ordered W1.5Mo1.5Ga (P4mm) by DFT (r2SCAN) → magnetization M 0.0 Bohr magnetons per atom
Ru15Os16IrSi32 (Im-3m) by DFT (r2SCAN) → magnetization M 0.0 Bohr magnetons per atom